Simulation summary

crystal & symmetry & system & method & result & expt. \\
\hline
TiCuBe & Imma & - & r2SCAN & density 5.46 g/cm³; energy above competing phases 20 meV/atom; cohesive energy 4.32 eV/atom; states at Fermi level 0.52 per eV per atom & - \\
LiMnO2 & Pmmn & - & r2SCAN & density 4.27 g/cm³; cohesive energy 4.82 eV/atom & density = 4.2 g/cm³ (orthorhombic) \\
ScNi$_2$CuZn$_2$ & P6/mmm & - & r2SCAN & density 7.09 g/cm³; cohesive energy 3.66 eV/atom; states at Fermi level 0.45 per eV per atom & - \\
LiCuCr2S4 & Imma & - & r2SCAN & density 3.97 g/cm³; energy above competing phases 21 meV/atom; cohesive energy 4.05 eV/atom & - \\
Ca$_4$Sb$_3$ & I$\bar{4}$3d & - & r2SCAN+rVV10 & density 4.17 g/cm³; energy above competing phases 26 meV/atom; cohesive energy 3.65 eV/atom; states at Fermi level 0.74 per eV per atom & - \\
Mn2Zn2N & I4/mmm & - & PBE & density 7.06 g/cm³; energy above competing phases 87 meV/atom; cohesive energy 3.14 eV/atom; states at Fermi level 0.63 per eV per atom & - \\
CsAuSe$_3$ & C2/c & - & r2SCAN+rVV10 & density 6.06 g/cm³; energy above competing phases 7 meV/atom; cohesive energy 3.10 eV/atom & - \\
Be$_2$ScF$_7$ & Cmmm & - & PBE & density 1.71 g/cm³; energy above competing phases 16 meV/atom; cohesive energy 5.49 eV/atom & - \\
Cd$_2$Mn$_3$Te$_5$ & Cm & - & r2SCAN+rVV10 & density 5.87 g/cm³; energy above competing phases 81 meV/atom; cohesive energy 3.02 eV/atom & - \\
Na3TlCl4 & Pm-3m & - & r2SCAN+rVV10 & density 3.36 g/cm³; energy above competing phases 94 meV/atom; cohesive energy 3.20 eV/atom & - \\
CsAgHgO$_2$ & C2/c & spin-restricted & r2SCAN+rVV10 & density 7.02 g/cm³; cohesive energy 2.85 eV/atom & - \\
nickel molybdate (NiMoO$_4$) & I4$_1$md & - & r2SCAN+U & density 5.62 g/cm³ & - \\
nickel orthosilicate (Ni$_2$SiO$_4$) & Cmmm & - & r2SCAN+U+rVV10 & density 5.15 g/cm³; energy above competing phases 93 meV/atom & Ni2SiO4 (olivine, Pnma): density = 4.917 g/cm³ (X-ray density) \\
ThCuGa & P63/mmc & - & r2SCAN & density 9.61 g/cm³; energy above competing phases 10 meV/atom; cohesive energy 4.68 eV/atom; states at Fermi level 0.52 per eV per atom & - \\
FeSnF5 & P-1 & - & PBE & density 3.83 g/cm³; energy above competing phases 10 meV/atom; cohesive energy 4.20 eV/atom & - \\
Li$_3$TeS$_3$Br & R3m & - & r2SCAN & density 2.83 g/cm³; energy above competing phases 31 meV/atom; cohesive energy 3.15 eV/atom & - \\
BaSc$_2$OF$_6$ & P4/mbm & - & r2SCAN & density 4.16 g/cm³; cohesive energy 5.84 eV/atom & - \\
rhenium monosilicide (ReSi) & Pm$\bar{3}$m & - & r2SCAN & density 13.64 g/cm³; cohesive energy 6.25 eV/atom; states at Fermi level 0.547 per eV per atom & ReSi (FeSi type (B20), P213): density = 13.1 g/cm³ (X-ray) \\
PtPoO$_4$ & P2$_1$/c & - & r2SCAN+rVV10 & density 10.83 g/cm³; energy above competing phases 3 meV/atom; cohesive energy 4.24 eV/atom & - \\
USb2O6 & C2/m & - & r2SCAN+D4 & density 7.17 g/cm³; energy above competing phases 10 meV/atom & - \\
Ba$_2$Ir$_2$CdIn$_3$ & Cm & - & r2SCAN & density 8.86 g/cm³; cohesive energy 3.76 eV/atom; states at Fermi level 0.48 per eV per atom & - \\
manganese(III) fluoride (MnF$_3$) & C2/m & - & r2SCAN+U & density 3.87 g/cm³; energy above competing phases 99 meV/atom & MnF3 (triclinic, distorted rhombohedral, P-1): density = 3.66 g/cm³ (powder, X-ray diffraction) \\
LiCaCrN$_3$ & Cc & - & r2SCAN & density 3.07 g/cm³; energy above competing phases 92 meV/atom; cohesive energy 4.41 eV/atom & - \\
RbMoAs & P6$_3$/m & - & r2SCAN & density 4.68 g/cm³; cohesive energy 3.43 eV/atom; states at Fermi level 0.00 per eV per atom & - \\